crystal  symmetry  theory  volume per atom [Å³/atom]
FrTlInCl3  Cmmm  r2SCAN+SOC  38
Ba4SnGe3O12  P1  DFT (r2SCAN)  17